First-principles data

Ca₃AlO (Pm-3m) was studied in GGA-PBEsol, where its density of states within about 0.4 eV of the Fermi level equals 0.556 states/eV per atom.